First-principles data

## Si(100) 2×1 with both atoms of every dimer bearing one Cl, etch step (*Si)2(*SiCl)SnCl + Cl(g) → Sn-Cl-Si, with the radical bridging the two atoms whose bond has parted (Cl• breaking the Sn-Si back bond, from the Sn side; Sn in place of the reacting Si atom), surface area of 1.18 nm² per cell
HSE06-D3(BJ)//r²SCAN+rVV10 results
remark: not checked against measurements; other bonds change too; without the halogen atom's spin-orbit coupling
reaction energy relative to the separated reactants: -1.13 eV

## reaction Ru(CH2CHCHCH2)(PhEt)* → Ru(CH2CHCCH2)(PhEt)* + H* on Ru(10-15) precovered with 5.9 NH per nm², 1.69 nm² cell, PhEt: ethylbenzene
harmonic transition-state theory on rev-vdW-DF2 results
remark: this method missed its lab check on clean surfaces' barriers; the layer rearranges into a higher form than its reference, and a lower one may exist; the search may have missed a lower arrangement of the layer; may be too fast, as any rise to the separated fragments isn't counted
lg(k_fwd/s⁻¹) at 200 °C: -2.4
lg(k_fwd/s⁻¹) at 300 °C: 0.4
lg(k_fwd/s⁻¹) at 400 °C: 2.4
log10 of the reactive sticking coefficient at 300 °C, neglecting site blocking by the layer: 0.0

## perovskite (SrTiO₃)_8 containing 6 substitutional Pb at Sr positions, single-domain crystal at 0 K modeled by one zero-stress SQS, strain held fixed, space group P4mm, pseudocubic lattice constants a ≤ b ≤ c
r²SCAN+rVV10 with PBEsol's Born charges and ε∞ results
remark: this method missed its lab check; the cell is polar, so this may be a frozen ferroelectric's response; omits the quantum motion that keeps real SrTiO3 non-polar
avg. static dielectric constant κ: 114
static dielectric constant along a: 156
static dielectric constant along b: 156
εc(0): 30.5

## polar orthorhombic (Pca21) Hf0.75Zr0.25O2 with Ti on 6.25% of the cation sites, stress-free, one quasi-random Hf23Zr7Ti2O64 cell, single domain, axis 1 the long one and 3 along the polarization as counted from fluorite
r²SCAN results
remark: not checked against measurements
piezoelectric stress constant e33: -1.71 C/m2
piezoelectric stress constant e31: -2.91 C/m2
piezoelectric stress constant e32: -2.04 C/m2
piezoelectric stress constant e15: -0.53 C/m2
piezoelectric stress constant e24: 0.60 C/m2

## bare AlN(10-10), F atom (bonded to Al of the surface; the lower in binding energy of 2 such; one of 2 alike) of reacted hexafluorobutadiene (split into 3 × F (on Al) and C4F3 (on Al and N)), coverage 1.08 per nm²
r²SCAN ΔSCF on r²SCAN+rVV10 geometries results
remark: not checked against measurements; other products may be lower
core-level F 1s binding-energy shift (relative to F bonded to C in gaseous C4F6, a weighted mean over 6 such atoms): -5.39 eV
initial-state part of the F 1s shift (relative to F bonded to C in gaseous C4F6, a weighted mean over 6 such atoms): -4.21 eV
final-state (screening) part of the F 1s shift (relative to F bonded to C in gaseous C4F6, a weighted mean over 6 such atoms): -1.18 eV

## α-cristobalite SiO2(101) with 4.9 single silanols per nm², reaction O-H* + SiCl4 + MeNH2 → O-SiCl3* + MeNH2·HCl (first ligand exchange), 1.63 nm² cell
rev-vdW-DF2//r²SCAN+rVV10 results
remark: not checked against measurements
binding energy of both co-adsorbed molecules before reaction, negative if bound: -1.30 eV
overall reaction energy ΔE (isolated reactants → isolated products): -0.82 eV
energy of the separated products relative to the separated reactants for the best site identified: -1.04 eV
relative energy of the adsorbed product state before desorption (separated reactants = 0): -2.33 eV
desorption energy of the gas-phase product: 1.51 eV

## Al(C₂H₅)₂F(a) → Al(C₂H₅)F(a) + C₂H₅(a) at the Al-terminated Ni₂Al₃(101̄1) surface
harmonic transition-state theory on rev-vdW-DF2 results
remark: this method missed its lab check on barriers
lg(k_fwd/s⁻¹) at 200 °C: 9.0
lg(k_fwd/s⁻¹) at 300 °C: 9.5
lg(k_fwd/s⁻¹) at 400 °C: 9.9
log10 of the reverse rate constant in s⁻¹ at 300 °C, per site at unit coverages: 7.1
log10 of the reaction probability per incident gas molecule at 300 °C: 0.0

## elementary step Rh(acac)3* → Rh(CH₃C(O)CHC(CH₂)O)(acac)2* + H* on Rh(211) with 0.6 CH₃ nm⁻² preadsorbed, 1.78 nm² cell, acac: acetylacetonate
harmonic transition-state theory on RPBE//rev-vdW-DF2 results
remark: any barrier to entering the layer is left out; may be too fast, as any rise to the separated fragments isn't counted
log10 of the reactive sticking coefficient at 300 °C, neglecting site blocking by the layer: -20.0

## α-PbO₂-type TiO₂ supercell of 16 formula units with 1 Ti replaced by In and another 1 by Sb, most favorable arrangement found, P1 symmetry, no external stress
r²SCAN+rVV10 results
remark: not checked against measurements; the α-PbO2-type cell's phonons weren't tested
min. lattice const.: 4.565 angstrom
middle lattice parameter: 4.929 angstrom
length of the longest cell axis: 5.536 angstrom
volume per formula unit: 31.14 Å³
maximum displacement from an ideal lattice site: 0.20 angstrom

## dissociation of adsorbed CH₃OH into adsorbed CH₃O and H on F-precovered Mo(321) (10.8 F atoms per nm²), in-plane cell area 1.11 nm²
RPBE//rev-vdW-DF2 results
remark: the reactant is unbound in this method, so this means little
energy barrier for the surface reaction from the adsorbed initial state: 0.78 eV

## hydroxylated (1̄11) surface of monoclinic HfO₂ with 2.3 terminal and 2.3 bridging OH groups per nm², C atom (in C3H8AlO2; bonded to H, O and 2 C) of the adsorbed product of the step O-AlMe(OiPr)* + H2O → O-Al(OH)(OiPr)* + CH4 (earlier: AlMe2(OiPr) monomer binds at O-H and loses Me as CH4), at a coverage of 0.76/nm²
PBEsol ΔSCF on r²SCAN+rVV10 geometries results
remark: its lab check passed, but had no case like this; the product may have lower forms
BE(C 1s) relative to E_vac of the surface prior to adsorption (single-line experimental calibration): 291.58 eV

## Ir(EtCp)(CO)2 adsorbed on Ir(111) precovered with 5.6 CO per nm², 1.61 nm² cell
RPBE//rev-vdW-DF2 results
remark: the same calculation in rev-vdW-DF2 missed its lab check on clean surfaces
Ead (negative = bound): 0.29 eV

## adsorbate-free (100) surface of Si₀.₅Ge₀.₅ with p(2×2)-ordered tilted dimers, C atom (in C2H6Ga; bonded to 3 H and Ga; one of 2 alike) of reacted GaMe3 (split into C2H6Ga (on Ge) and CH3 (on Si)), at a coverage of 0.82/nm²
r²SCAN ΔSCF on r²SCAN+rVV10 geometries results
remark: not checked against measurements; one random arrangement of the alloy; other products may be lower
ΔEB(C 1s) relative to gas-phase TMGa (C bound to 3 H and Ga): -0.80 eV
initial-state effect on the C 1s BE shift relative to the C atom bonded to 3 H and Ga in GaMe3 vapor: 0.97 eV
ΔEFS for C 1s relative to C bonded to 3 H and Ga in gaseous GaMe3: -1.77 eV

## gas-phase dissociative ionization e⁻ + Si(OMe)3(acac) → Si(OMe)3⁺ + acac + 2 e⁻, acac: acetylacetonato
r²SCAN-D4//ωB97X-D3(BJ) results
remark: not checked against measurements
thermochemical onset at 0 K: 10.42 eV

## a-GaZnO (Ga:Zn = 2:1), Ga atom (bonded to 4 O; 3.00 Å from the defect) at interstitial H (charge +1; as a hydroxyl; nearest metals Ga at 2.4 Å, Zn at 2.5 Å, Zn at 2.6 Å, Ga at 2.7 Å and Ga at 3.0 Å)
r²SCAN results
remark: not checked against measurements; a learned potential made the glass; includes a lasting rearrangement of the glass; without the cell's charged background, about 0.2 eV higher per unit of positive charge; with the core hole its sign may differ
Ga 1s binding energy shift in the initial-state approximation, relative to the Ga mean in the pristine film: -0.20 eV
Ga 1s BE shift (initial state only, same atom, defective minus pristine): -0.07 eV

## α-Al2O3 in R-3c, N on O's site next to a vacancy of O, net spin 0 μB at charge +1 and 1 μB at charge 0
r²SCAN results
ΔQ (+1/0): 1.86 amu^½ Å
largest shift in atomic position between the relaxed +1 and 0 charge states: 0.20 angstrom

## columbium in Im3̄m, #229, silver impurity atoms dissolved
optB86b-vdW on r²SCAN geometries results
remark: the same calculation in r2SCAN missed its lab check on differences between solutes
activation energy for vacancy-mediated diffusion at equilibrium, referenced to the most stable site: 3.46 eV

## 2H-CdSe (P6₃mc) with Al substituting for 1.39% of the Cd, 2.4×10²⁰ cm⁻³, neutral dopant superlattice, r2SCAN+rVV10 cell parameters of the undoped host
r²SCAN results
remark: not checked against measurements
spin-orbit correction to the Fermi energy measured from the conduction band minimum of the undoped host with rigid bands at the same electron density: 0.003 eV

## a-InGaO (In:Ga = 2:1), In atom (bonded to 5 O; 3.82 Å from the defect) at interstitial H (charge +1; as a hydroxyl; nearest metals Ga at 2.4 Å, In at 2.6 Å, Ga at 2.9 Å, In at 2.9 Å and In at 3.1 Å)
r²SCAN results
remark: such values missed their lab check, which had only other elements; a learned potential made the glass
quadrupole coupling constant C_Q of ¹¹⁵In: 169 MHz
EFG asymmetry parameter η: 0.64

## ZnF2(110) with one added ZnF2 unit, ligand transfer F* + SiCl2(CH3)2 → Cl* + SiFCl(CH3)2, which hands Cl to the added Zn atom (originally bonded to 5 F), 1.65 nm² cell
r²SCAN+rVV10 results
remark: not checked against measurements
energy of adsorption before the reaction step (negative if bound): -1.05 eV
reaction energy with products still adsorbed, relative to the separated reactants: -1.78 eV
ΔE_rxn (separated reactants → separated products, lowest-energy surface configuration found): -0.88 eV

## Pt in Fm-3m, Nb on Pt's site at the 1/2⟨110⟩ edge dislocation, Burgers vector 1/2⟨110⟩, line along ⟨112⟩, glide plane (111), one defect per 9.6 Å of line
PBEsol results
remark: the same calculation in r2SCAN missed its lab check in other metals
binding energy to the dislocation (positive = attractive): 0.08 eV

## sinoite (disilicon dinitride oxide), nitrogen-on-oxygen antisite defect paired with a nitrogen-on-oxygen antisite defect, charge +1, spin 1/2, about Cs symmetry, nucleus: Si with 1 O at 1.62 Å and 3 N at 1.72 to 1.75 Å, 5.59 Å from the atom with the most spin, mean of 2 alike
DD-PBE0 on HSE06 geometries results
local spin population from Voronoi analysis: 0.001 electrons

## Ga at the Si site near the Si₃N₄-on-Al₀.₂₅Ga₀.₇₅N polar-face interfaces, 1.9 Å into amorphous Si₃N₄ from interface 1 (metal-polar Al₀.₂₅Ga₀.₇₅N(0001)/Si₃N₄), site bonded to 4 N
r²SCAN results
remark: one site in one model; a metastable level in HSE06; includes a wider rearrangement of the stack; involves a charge at which the stack's own anions bond to each other; the defect moves or rebonds away from this site; the same calculation in HSE06 missed its lab check
(+1/0) charge transition level above the VBM of Al₀.₂₅Ga₀.₇₅N: 1.24 eV

## Ta substituting for Al at the Σ3 (112)[1-10] symmetric tilt grain boundary in CsCl-type IrAl, one solute atom per 0.88 nm²
r²SCAN results
remark: not checked against measurements
Rice-Wang ΔW_sep per solute, no solute migration to a better surface site after cleavage (< 0 embrittling): 0.24 eV
change in work of separation per unit area (solute left in its as-cleaved position): 0.04 J/m²
energy to transfer the solute from a substitutional site in bulk IrAl to the free-surface site where cleavage leaves it: -0.71 eV